According to GGA-PBEsol, Fe64NiSi63 (No. 221) has a net magnetic moment μ of 0.00 Bohr magnetons per atom.
According to r²SCAN, La3CuGe3 (Imm2) has a net magnetic moment μ of 0.00 Bohr magnetons per atom.
According to r²SCAN, La4Ni3RuSi4 (P-4m2) (remark: the magnetic order is undecided) has a net magnetic moment μ of 0.04 Bohr magnetons per atom.
At the HSE level, monoclinic double perovskite Sr2MnTeO6 shows a net magnetic moment μ of 0.00 Bohr magnetons per atom.
At the r²SCAN level, Zr4GaC2 (No. 63) shows a net magnetic moment μ of 0.00 Bohr magnetons per atom.
At the r²SCAN level, V15MoC8 (No. 8) shows a net magnetic moment μ of 0.00 Bohr magnetons per atom.
According to r²SCAN, Ca4PtO6 (R-3c) has a net magnetic moment μ of 0.00 Bohr magnetons per atom.
According to r²SCAN+rVV10, Zn2SeS (No. 115) has a net magnetic moment μ of 0.00 Bohr magnetons per atom.
At the HSE level, CaTe2O5 (No. 14) shows a net magnetic moment μ of 0.00 Bohr magnetons per atom.
At the HSE level, Ag2CdSiSe2S2 (No. 5) shows a net magnetic moment μ of 0.00 Bohr magnetons per atom.
According to r²SCAN+rVV10, DyCrSe3 (No. 62) (remark: 4f moments left out; the magnetic order is undecided) has a net magnetic moment μ of 0.00 Bohr magnetons per atom.
At the r²SCAN+U level, Li3Cr2VO6 (C2/m) shows a net magnetic moment μ of 0.00 Bohr magnetons per atom.
At the HSEsol level, NaCu11Nb4Te16 (No. 121) shows a net magnetic moment μ of 0.00 Bohr magnetons per atom.
At the r²SCAN+rVV10 level, KCo4Sb12 (Im-3) shows a net magnetic moment μ of 0.06 Bohr magnetons per atom.
According to r²SCAN+rVV10, Mn3FeGe2 (No. 72) has a net magnetic moment μ of 0.00 Bohr magnetons per atom.
At the r²SCAN level, SrNiGe3 (I4mm) shows a net magnetic moment μ of 0.00 Bohr magnetons per atom.